First-principles data

crystal & space group & system & functional & remark & result \\
\hline
Bi$_{5}$AuSr$_{8}$ & I$\bar{4}$ & - & r2SCAN+rVV10 shifted to the HSE06 gap & - & ordinary refractive index at 589 nm 3.47; refractive index along the c axis at 589 nm 3.10 \\
Zr5Ga2Ge & I4/mcm & - & r²SCAN & - & total magnetic moment per atom 0.45 μ_B/atom \\
Sn$_{4}$ZnIr$_{3}$Sr$_{2}$ & P$\bar{4}$m2 & - & r²SCAN & - & real relative permittivity (n² − k²) at 633 nm -3.0; ε$_{2}$ at 633 nm 12 \\
Na2SrCeBr8 & P2/m & - & r2SCAN+rVV10 & - & E$_{form}$ -1.88 eV per atom \\
Cu$_{2}$SrP$_{4}$ & Fddd & - & r²SCAN & - & Fermi-level density of states 0.12 per eV per atom \\
IrY$_{6}$Sb$_{2}$ & P$\bar{6}$2m & - & r2SCAN+rVV10 & - & modulus of rigidity 34.4 GPa; E 89.0 GPa; Poisson's ratio σ 0.29; theoretical density 6.61 g/cm3; hydrostatic bulk modulus 71.7 GPa; universal anisotropy factor A$_{U}$ 0.54 \\
LaBaBS$_{4}$ & P2$_{1}$/m & - & r²SCAN & - & modulus of rigidity 23.1 GPa; E 59.3 GPa; Poisson's ratio σ 0.28; theoretical density 4.24 g/cm3; hydrostatic bulk modulus 43.4 GPa; universal anisotropy factor A$_{U}$ 1.4 \\
NbFeRuAl & F-43m & 57Fe Mössbauer spectrum & r²SCAN & - & iron isomer shift referenced to α-Fe foil 0.19 mm/s; Fe quadrupole splitting 0.00 mm/s \\
Ba2ZnSnSe5 & Cmc21 & - & r2SCAN+rVV10 shifted to the HSE06 gap & - & index of refraction for a-polarized light (589 nm) 2.98; refractive index for 589 nm light polarised parallel to the b-axis 2.80; refractive index along the c axis at 589 nm 2.71 \\
Al$_{4}$Au$_{3}$Zr$_{2}$ & Cmce & - & r²SCAN & - & electron occupation of the 4d subshell per zirconium atom 3.2; mean energy of the filled zirconium 4d states measured from the Fermi level -1.84 eV; electron occupation of the 5d subshell per gold atom 9.5; mean energy of the filled gold 5d states measured from the Fermi level -5.91 eV; electron occupation of the 3p subshell per aluminum atom 2.4; mean energy of the filled aluminum 3p states measured from the Fermi level -3.74 eV \\
GaMg$_{3}$Y$_{4}$ & P4/mmm & - & r²SCAN & metallic, and in good metals electrons carry most of the heat & bulk modulus divided by modulus of rigidity 1.63; longitudinal speed of sound 4.77 km/s; shear-wave speed c$_{s}$ 2.77 km/s; v$_{m}$ 3.07 km/s; T$_{D}$ 307 K; theoretical minimum κ$_{L}$ 0.65 W/(m K) \\
ReYLi$_{2}$N$_{4}$ & C2 & - & r²SCAN & - & electronic band gap at the r2SCAN level without SOC 2.67 eV \\